Computed values

Q: What does r2SCAN+rVV10 give for a gain peak (mostly the N-H stretch of weakly hydrogen-bonded NH bonded to two Si) in the infrared difference spectrum (after less before, reacting groups only, field normal to the surface, 20 cm-1 line width) of the step N-H* + SiHCl3 → N-SiHCl2* + HCl on β-Si3N4(0001) with 6.0 NH2 and 6.0 NH per nm² (1.5 nm² cell) (remark: not checked against measurements; the product may have lower forms)?
A: The gain in integrated IR intensity per cell, taken as that of one line of matching height is 13 km/mol.

Q: What does r2SCAN+rVV10 give for a gain peak (mostly the C-H stretch of CH3 bonded to N) in the infrared difference spectrum (after less before, reacting groups only, field normal to the surface, 20 cm-1 line width) of the step Si-H* + Hf(NEtMe)4 → Si-NEtMe* + HfH(NEtMe)3 on Si(100)-(2×1), with one H on each dimer atom (1.2 nm² cell) (remark: not checked against measurements; the product may have lower forms)?
A: The gain in integrated IR intensity per cell, taken as that of one line of matching height is 16 km/mol.